DFT-PBEsol predicts that a cadmium dopant on an indium site in Fe1 In1 Pd6 (#123) (1 of 4 replaced) has a density of states within about 0.4 eV of the Fermi level of 0.807 states/eV per atom, a spin polarisation near the Fermi level of -14.30 %, a net spin moment of the cell of 16.78 μB and a largest spin moment on one atom of 3.283 μB.
r²SCAN+D3(BJ) gives a potassium dopant on a cesium site in Cs1 F2 (#139) (doped with 12.5% potassium) a density of states within about 0.4 eV of the Fermi level of 0.531 states/eV per atom.